First-principles data

a Si vacancy near the interface of Si4O5N2 on Si(001), 1.8 Å into the Si from interface 2, at a site bonded to 4 Si
functional: TASK
remark: one site in one model; one charge is only metastable; includes a wider rearrangement of the stack; not converged with the cell's size; the same calculation in HSE06 missed its lab check
transition level above valence band of Si (+2/+1): -0.85 eV
transition level above valence band of Si (+1/0): -0.15 eV
transition level above valence band of Si (-1/-2): 1.15 eV